DFT results

Compound	Symmetry	System	Theory	Result
Y₂GaAlN₄ (010) surface	Cm	film thickness 8.7 Å	DFT-r2SCAN	ionization potential (IP) 3.64 eV
HfTa₂NbC₄	C2/m	-	DFT-PBEsol	mean atomic volume 11.2 Å3/atom
C49-TiSi₂	-	neutral H at an interstitial site (Hᵢ), cell size N_atoms = 30	DFT-r2SCAN	average DOS within approximately ±0.4 eV of the Fermi level 0.273 states/eV per atom
TaW₂Mo₂C₅	P3m1	-	PET-OMAD-S (machine-learned potential)	K0 329 GPa